First-principles data

| Compound | Space group | Theory | Result |
|---|---|---|---|
| ZnInGaTe4 | I-4 | PBEsol | elastic constant C33 46.00 GPa; elastic constant C44 22.47 GPa; highest zone-centre vibration of the computed cell 207.9 cm⁻¹; energy of mixing from ZnIn2Te4 and ZnGa2Te4 in the I-4 structure 1.406 meV/atom; Poisson's ratio (Hill average) 0.260; longitudinal speed of sound in a polycrystal 3.148 km/s |
| TaTi3Sb2P2 | No. 156 | PBEsol | elastic constant C33 207.3 GPa; elastic constant C44 128.9 GPa; Poisson's ratio (Hill average) 0.248; longitudinal speed of sound in a polycrystal 5.713 km/s; transverse speed of sound in a polycrystal 3.305 km/s; elastic Debye temperature 419.6 K |
| CuInCl4 (copper indium chloride) | No. 82 | vdW-DF-cx | elastic constant C33 20.02 GPa; elastic constant C44 9.45 GPa; Poisson's ratio (Hill average) 0.286; longitudinal speed of sound in a polycrystal 2.456 km/s; transverse speed of sound in a polycrystal 1.343 km/s; elastic Debye temperature 151.9 K |
| TiNbAlC (titanium niobium aluminum carbide) | No. 187 | PBEsol | elastic constant C33 289.7 GPa; elastic constant C44 132.0 GPa; Poisson's ratio (Hill average) 0.212; longitudinal speed of sound in a polycrystal 7.843 km/s; transverse speed of sound in a polycrystal 4.742 km/s; elastic Debye temperature 648.9 K |